Simulation summary

At the AM05 level, a (10-10) slab of Cu2 In3 Mg3 Rh1 (approximately 13 Å thick, indexed in the ordered unit cell, with Ga on the outermost In sites) shows a work function of 3.56 eV. At the PET-OMAD-S (machine-learned potential) level, Si substituting for P (site 3 of 6) in In3Ga4P6As (Imm2) (1 in 12) shows a substitution energy of 1.48 eV. According to r2SCAN+D3(BJ), monoclinic Se6 Sn1 V1 Zr1 (Cm) has a volume of 24.1 Å³/atom. According to hybrid DFT (HSE06), a (0001) slab of Ga2 Mg1 (around 10 angstroms thick, outermost gallium swapped out for tin) has a calculated band gap of 0.00 eV. At the HSE12 level, the (001) cubic F6 Fe1 La1 surface (Fm-3m) (t_film = 12.8 Å) shows a calculated band gap of 5.02 eV. At the hybrid DFT (HSE06) level, cubic hafnium pyrovanadate (Pa-3) shows a calculated widest gap near the Fermi level of 4.144 eV and a calculated gap between filled and empty levels of 4.144 eV. At the optB88-vdW level, the (100) surface of Hf3NbCN2 (Imm2) (11.1 Å film) shows a density of states within about 0.2 eV of the Fermi level of 0.503 states/eV per atom. At the r2SCAN+rVV10 level, the (010) surface of Na2Cu2CrTe4 (C2/m) (7.9 Å film) shows a net moment of 0.33 μB/atom. At the optB88-vdW level, neutral antisite beryllium on the zinc sublattice (site 2 of 3) in rhombohedral Be2 Se5 Zn3 (R3m) (40-atom supercell, elemental reference states) (remark: doubtful: it includes the strain energy of another functional's geometry) shows a defect formation energy of -0.47 eV. At the DFT (r2SCAN) level, the (110) monoclinic Nb1 W4 surface (C2/m) (t_film = 12.7 Å) shows a mean distance to the nearest neighbour of 2.656 Å, a distance between the film's outermost nuclei of 11.54 Å and a shortest distance between two atoms of 2.553 Å. According to DFT (r2SCAN), the (001) surface of Fe5Ni6Ge (Immm) (5.2 Å film) has a work function of 4.57 eV. At the DFT (r2SCAN) level, Mg substituting for Ag in 2H-AgNiO2 (P63/mmc) (1 in 8) shows a density of states within about 0.4 eV of the Fermi level of 0.378 states/eV per atom, a spin polarisation near the Fermi level of 99.02 %, a net spin moment of the cell of 9 μB and a largest spin moment on one atom of 1.188 μB. According to DFT (PBEsol), tetragonal Ge1 Lu4 Sn1 Te2 (I-4) has an energy of formation of -0.40 eV/atom. According to HISS, rhombohedral Ca2 La1 N2 (R-3m) has a calculated band gap of 0.00 eV. According to PET-OMat-S (machine-learned potential), monoclinic Au1 Pd2 Sn4 (C2/m) has a bulk modulus of 73 GPa. According to r2SCAN+rVV10, a sulfur-for-oxygen substitution (site 2 of 3) in double perovskite LiLa2MoO6 (1 out of 24) has a calculated gap between filled and empty levels of 0.520 eV. According to SevenNet-0 (machine-learned potential), Pb substituting for Sb in BaAgSbSe3 (P21/m) (1 in 4) has a substitution energy of -0.52 eV. According to DFT (PBEsol), a neutral copper vacancy defect in cubic Ca1 Cu4 Rh1 (F-43m) (24-atom simulation cell) has a density of states within about 0.4 eV of the Fermi level of 0.425 states/eV per atom. According to DFT (r2SCAN), tetragonal Ba1 La3 (P4/mmm) has a density of states within about 0.2 eV of the Fermi level of 1.541 states/eV per atom and a mean Fermi velocity of 2.909 10⁵ m/s. At the HSE06+D3 level, monoclinic Al3 Ga1 In2 Se1 Te5 (Cm) shows a mean distance from Ga to its 4 nearest neighbours of 2.647 Å and a mean distance from Al to its 4 nearest neighbours of 2.622 Å. According to PBEsol+D3, a (110) film of Ba2AuP (about 8 Å thick (on the ordered crystal's own axes), with As for the outermost P) has an electron affinity of 2.80 eV. At the hybrid DFT (HSE06) level, the (010) monoclinic As1 Mg1 P1 Sn1 surface (Cc) (t_film = 8.5 Å) shows an electron affinity of 4.09 eV. According to SevenNet-l3i5 (machine-learned potential), NiZn5 (Amm2) has a volume of 13.7 Å³/atom. According to DFT (PBEsol), a neutral indium vacancy defect (next to 3 Ag, 12 Cu and 1 In) in monoclinic Ag1 Cu8 In3 (Cm) (36-atom supercell, elemental reference states) has a defect formation energy of 1.88 eV. At the DFT (r2SCAN) level, trigonal Hf1 Mg2 Pt3 (P-3m1) shows an energy of formation of -1.00 eV/atom. At the hybrid DFT (HSE06) level, orthorhombic Cd1 Mg1 S1 Se1 (Pmc2_1) shows a calculated band gap of 2.82 eV. At the r2SCAN+SOC level, monoclinic Ag7 Au2 Cu1 (Pm) shows a density of states within about 0.4 eV of the Fermi level of 0.249 states/eV per atom. At the DFT (LDA) level, the (100) tetragonal At2 Cl2 Cs2 Pb1 surface (I4/mmm) (t_film = 8.5 Å) shows a calculated band gap of 1.92 eV. According to DSH, an antimony-for-sulfur substitution (site 1 of 2) in monoclinic Ag2 Al2 S3 Se1 (C2) (1 out of 12) (remark: doubtful: the run may have ended in a false, metastable or unconverged electronic or spin state) has a calculated widest gap near the Fermi level of 1.077 eV, a calculated gap between filled and empty levels of 0.000 eV and a largest spin moment on one atom of 0.453 μB. According to DFT (r2SCAN), hexagonal Ca1 Mg6 Zn6 (P6/mmm) has a lattice constant a of 5.406 Å and a lattice constant c of 9.561 Å. According to HSEsol, Nb8AgAu23 (I4mm) has a density of states within about 0.4 eV of the Fermi level of 0.456 states/eV per atom. According to DFT (LDA), orthorhombic Pd2 Sn1 Sr5 (Fmmm) has a density of states within about 0.4 eV of the Fermi level of 0.565 states/eV per atom.